With ωB97M-V/SMD//B3LYP-D4, we obtain for the aqueous cleavage of the Si-Ge bond of Si(SiH3)2(OH)-GeH3 (a cluster model of SiGe) by HF2⁻ (3 further explicit waters, etchant at 1 mol/L, associative path) (remark: this method missed its lab check; no saddle was found, so a constrained structure stands in for it; in ωB97M-V/SMD it lies below a neighboring minimum, so is no barrier from that side) a G_rel(TS2) at 25 °C (Si–Ge bond rupture, isolated reactants = 0) of 42.0 kJ/mol.

With PBE0-D3(BJ)/SMD//B3LYP-D4, we obtain for the aqueous cleavage of the Ga-O bond of GaCl2(H2O)-OGa(OH)2(H2O) (a cluster model of Ga2O3) by HF with H3O⁺ (3 further explicit waters, etchant at 1 mol/L, its parts already together, a path on which the metal first binds the new group) (remark: this method missed its lab check; no saddle was found, so a constrained structure stands in for it; includes the metal's uptake of water; the metal may hold too few waters; forms with a further bridge, which can be much lower, were left out) a G_rel(TS2) at 25 °C (Ga–O bond rupture, isolated reactants = 0) of -10.6 kJ/mol.

Calculations on the aqueous cleavage of the Si-O bond of Si(OH)3-OCH3 (a cluster model of deposited SiO2) by water (helped by H3PO4) (3 additional explicit water molecules, 1 M etchant, associative mechanism) with ωB97M-V/SMD//B3LYP-D4 (remark: this method missed its lab check; in ωB97M-V/SMD it lies below a neighboring minimum, so is no barrier from that side) yield a G(TS2) − G(separated reactants) for Si–O bond breaking with H transfer at 25 °C of 61.2 kJ/mol.

With r²SCAN-D4/SMD//B3LYP-D4, we obtain for the aqueous cleavage of the Si-O bond of Si(OH)F2-OH by HF2⁻ with NH4⁺ (3 further explicit waters, etchant at 1 mol/L, its parts already together, associative path) (remark: this method missed its lab check; in ωB97M-V/SMD it lies below a neighboring minimum, so is no barrier from that side) a free energy of the hydrogen-transfer transition state TS2 with respect to the isolated reactants at 25 °C of -6.5 kJ/mol.

With r²SCAN-D4/SMD//B3LYP-D4, we obtain for aqueous-phase Si–Br bond breaking induced by the HF₂⁻ ion in Si(SiH₃)₃–Br (model cluster for halogen-etched silicon) (4 additional explicit water molecules, 1 M etchant, associative mechanism) (remark: this method missed its lab check; no saddle was found, so a constrained structure stands in for it) a G_rel(TS2) at 25 °C (Si–Br bond rupture, isolated reactants = 0) of -5.9 kJ/mol.

With r²SCAN-D4/SMD//B3LYP-D4, we obtain for the scission of the Si-N bond of SiF₃-NHSiF₃ (a Si3N4 model cluster) by OH⁻ in aqueous solution (3 additional explicit water molecules, 1 M etchant, associative mechanism) (remark: this method missed its lab check; in ωB97M-V/SMD it lies below a neighboring minimum, so is no barrier from that side) a G_rel(TS2) at 25 °C (Si–O bond making, isolated reactants = 0) of -61.2 kJ/mol.

With ωB97M-V/C-PCM//B3LYP-D4, we obtain for the scission of the Si-N bond of Si(NH₂)₃-NH₂ (a Si3N4 model cluster) by OH⁻ in aqueous solution (6 additional explicit water molecules, 1 M etchant, associative mechanism) (remark: this method missed its lab check; in ωB97M-V/SMD it lies below a neighboring minimum, so is no barrier from that side) a free energy of the hydrogen-transfer transition state TS2 with respect to the isolated reactants at 25 °C of 43.5 kJ/mol and a ΔG(TS3, Si–N cleavage + H transfer) vs. separated reactants at 25 °C of 24.6 kJ/mol.

With ωB97M-V/C-PCM//B3LYP-D4, we obtain for the aqueous cleavage of the Sn-O bond of Sn(OH)₃-OIn(OH)₂(H₂O) (a cluster model of an oxide of In, Ga, Zn or Sn, such as IGZO or ITO) by H₃PO₄ (3 additional explicit water molecules, 1 M etchant, pathway in which the metal first binds the incoming group) (remark: this method missed its lab check; in ωB97M-V/SMD it lies below a neighboring minimum, so is no barrier from that side; includes the metal's uptake of water; the metal may hold too few waters; forms with a further bridge, which can be much lower, were left out) a free energy of the hydrogen-transfer transition state TS2 with respect to the isolated reactants at 25 °C of -102.6 kJ/mol.

With r²SCAN-D4/SMD//B3LYP-D4, we obtain for the aqueous cleavage of the B-O bond of BF2-OSi(OH)3 (a cluster model of borosilicate glass) by HF with HCl (3 further explicit waters, etchant at 1 mol/L, its parts already together, associative path) (remark: this method missed its lab check; in ωB97M-V/SMD it lies below a neighboring minimum, so is no barrier from that side) a free energy of the hydrogen-transfer transition state TS2 with respect to the isolated reactants at 25 °C of -34.6 kJ/mol.

Calculations on the aqueous cleavage of the V-O bond of VO(OH)2-OVO(OH)2 (a cluster model of V2O5) by HF with H3O⁺ (3 further explicit waters, etchant at 1 mol/L, its parts already together, a path on which the metal first binds the new group) with r²SCAN-D4/SMD//B3LYP-D4 (remark: this method missed its lab check; no saddle was found, so a constrained structure stands in for it; a structure keeps a stray imaginary mode; includes the metal's uptake of water; the metal may hold too few waters; forms with a further bridge, which can be much lower, were left out) yield a G_rel(TS2) at 25 °C (V–O bond rupture, isolated reactants = 0) of 48.6 kJ/mol.

With ωB97M-V/SMD//B3LYP-D4, we obtain for neutral Si–O bond hydrolysis in Si(OSiH₃)F₂–OSiH₃ (SiO₂ cluster model) in water (pure water, 6 explicit water molecules added, via the associative pathway) (remark: this method missed its lab check; in ωB97M-V/SMD it lies below a neighboring minimum, so is no barrier from that side) a Gibbs free energy change from the isolated reactants to the second transition state (involving 2 H transfers) at 25 °C of 23.9 kJ/mol.

Calculations on acid hydrolysis of the Ge–O bond in the GeO₂ cluster model Ge(OGeH₃)(OH)₂-OGeH₃ by aqueous H₃O⁺ (3 additional explicit water molecules, 1 M etchant, associative mechanism) with r²SCAN-D4/SMD//B3LYP-D4 (remark: this method missed its lab check; in ωB97M-V/SMD it lies below a neighboring minimum, so is no barrier from that side; probably too high, as the hydronium must stay beside the bond) yield a free energy of the hydrogen-transfer transition state TS2 with respect to the isolated reactants at 25 °C of 36.6 kJ/mol.

Calculations on the aqueous cleavage of the Si-O bond of Si(GeH3)3-OH (a cluster model of SiGe) by HF2⁻ (3 further explicit waters, etchant at 1 mol/L, associative path) with ωB97M-V/SMD//B3LYP-D4 (remark: this method missed its lab check; in ωB97M-V/SMD it lies below a neighboring minimum, so is no barrier from that side) yield a G(TS2) − G(separated reactants) for Si–O bond breaking with H transfer at 25 °C of 34.2 kJ/mol.

With ωB97M-V/SMD//B3LYP-D4, we obtain for the aqueous cleavage of the Si-Br bond of Si(SiH3)3-Br (a cluster model of silicon after a halogen's etch) by F⁻ (2 further explicit waters, etchant at 1 mol/L, associative path) (remark: this method missed its lab check; no saddle was found, so a constrained structure stands in for it) a G_rel(TS2) at 25 °C (Si–Br bond rupture, isolated reactants = 0) of -51.6 kJ/mol.

Calculations on Ti–N bond scission in TiF₃-NHTi(OH)₃ (oxidized Ti nitride surface cluster) by aqueous HF in the presence of H₃O⁺ (3 additional explicit water molecules, 1 M preassociated etchant, incoming ligand binds to the metal first) with PBE0-D3(BJ)/SMD//B3LYP-D4 (remark: this method missed its lab check; in ωB97M-V/SMD it lies below a neighboring minimum, so is no barrier from that side; includes the metal's uptake of water; the metal may hold too few waters; forms with a further bridge, which can be much lower, were left out) yield a free energy of the hydrogen-transfer transition state TS2 with respect to the isolated reactants at 25 °C of -60.0 kJ/mol.

Calculations on the splitting of the Si–N linkage of SiH(OH)₂-NHSiH₃ (a molecular model of silicon nitride) by a pair of HF molecules in aqueous media (3 additional explicit water molecules, 1 M preassociated etchant, associative pathway) with PBE0-D3(BJ)/SMD//B3LYP-D4 (remark: this method missed its lab check; in ωB97M-V/SMD it lies below a neighboring minimum, so is no barrier from that side) yield a G_rel(TS2) at 25 °C (Si–N bond rupture, isolated reactants = 0) of -8.9 kJ/mol.